crystal  space group  case  theory  remark  result  experiment
Sb$_6$S$_2$Se$_3$Te$_4$  #1  As$_\text{Te}$ defect (site 4 of 4), on 1 of 8 sublattice sites  PBE+D3(BJ)  doubtful  ΔE$_{sub}$ 0.40 eV  -
GeSiO$_4$  #65  Vac$_\text{Ge}^{×}$ defect, pure-element reservoirs, 24-atom supercell  revPBE  doubtful: it includes the strain energy of another functional's geometry  formation enthalpy 9.11 eV  -
TaSiC$_2$  #186  In$_\text{Ta}$ defect, on 1 of 8 sublattice sites  MACE-MPA-0 (machine-learned potential)  -  ΔE$_{sub}$ 1.76 eV  -
InAl$_2$P$_2$As  #44  -  GGA-PBEsol  -  calculated E$_g$ 1.13 eV  -
SiGe  #25  Vac$_\text{Ge}^{×}$ defect (next to 1 Ge and 3 Si), 32-atom cell, Ge-rich growth conditions  PET-OMat-S (machine-learned potential)  -  formation enthalpy 3.27 eV  -
Zn3S2Se  P3m1  -  GGA-PBEsol  -  heat of formation -0.75 eV atom⁻¹  -
Sr$_2$AsH  #123  Vac$_\text{Sr}^{×}$ defect, pure-element reservoirs, 32-atom supercell  SevenNet-0 (machine-learned potential)  -  formation enthalpy 1.87 eV  -
BAl3P2As2  P3m1, #156  zinc-on-boron substitution, 1 in 4  TPSS  doubtful: it includes the strain energy of another functional's geometry  ΔE$_{sub}$ -0.78 eV  -
TaPt$_3$S$_2$Se$_6$  #6  Vac$_\text{Pt}^{×}$ defect (next to 2 S, 4 Se and 2 Ta), pure-element reservoirs, 36-atom supercell  optB88-vdW  doubtful: it includes the strain energy of another functional's geometry  formation enthalpy 1.36 eV  -
InGaN$_2$(11$\bar{2}$0)  #156  8.4 Å slab  PBE+D4  -  E$_{vac}$ − E$_{VBM}$ 5.35 eV  -
HfSnO$_4$  #11  -  DFT-LDA  -  calculated direct gap E$_g$,dir 2.899 eV  -
Sc$_2$Pb(10$\bar{1}$0)  #194  13.3 Å slab  SevenNet-0 (machine-learned potential)  -  E$_{surf}$ 1.05 J/m2  -
GeSe$_2$ (germanium diselenide)  #164  ultrathin sheet, number of layers: 2  GGA-PBE  -  calculated E$_g$ 0.00 eV  bulk GeSe2 (amorphous): optical gap = 2.24 eV (298 K, approximate)
La3ScGe3  P-6m2  Mg substituting for Sc, 1 in 4  r²SCAN  -  ΔE$_{sub}$ -0.02 eV  -
wurtzite InSb  P63mc  (10-10) surface, 8.1 Å film  WC  -  E$_{vac}$ − E$_{VBM}$ 4.57 eV  InSb (F-43m): ionisation energy = 4.8 eV (photoemission threshold)
YMnSi  P4/nmm  (100) surface, 9.7 Å film  GGA-PBEsol  -  density of states within about 0.2 eV of the Fermi energy 0.846 states/eV per atom; degree of spin polarisation around E$_F$ -7.41 %; maximum spin magnetic moment on a single atom 2.231 Bohr magnetons  -
In$_3$GaSe$_4$  #156  -  PBE+D3(BJ)  -  unit-cell edge length a 3.961 angstrom; c 16.71 angstrom  -
SrPbF$_4$(11$\bar{2}$0)  #166  4.1 Å slab  HSE06@PBE  -  conduction band minimum below the vacuum level 1.15 eV  -
hcp titanium  -  -  SCAN  -  density of states within about 0.2 eV of the Fermi energy 0.930 states/eV per atom; mean magnitude of the group velocity on the Fermi surface 3.109 10⁵ m/s  -
CuSnO$_2$  #99  -  PBEsol+D3  -  density of states within about 0.2 eV of the Fermi energy 0.443 states/eV per atom; mean magnitude of the group velocity on the Fermi surface 3.235 10⁵ m/s  -
phenacite-type germanium nitride  -  Vac$_\text{N}^{×}$ defect (site 1 of 2), supercell size: 28 atoms  PBE+D3  doubtful  M$_{tot}$ per cell 0.426 Bohr magnetons; maximum spin magnetic moment on a single atom 0.050 Bohr magnetons  -
Ge$_5$SiN$_8$  #82  -  DFT-LDA  -  elastic constant C$_{13}$ 175.7 GPa; elastic constant C$_{33}$ 304.9 GPa; elastic constant C$_{44}$ 165.4 GPa; polycrystalline Poisson's ratio ν (Hill average) 0.281; empirically estimated Vickers hardness 16.76 GPa  -
FeSi-type AuBe(001)  -  11.6 Å slab  GGA-PBE  doubtful: it includes the strain energy of another functional's geometry  E$_{surf}$ 1.31 J/m2  -
TaWSi$_4$  -  (010) thin film, thickness ≈ 8 Å, indexed as {001} in the underlying tetragonal cell, As substituted for the outermost Si  r²SCAN  -  vacuum work function 4.83 eV  -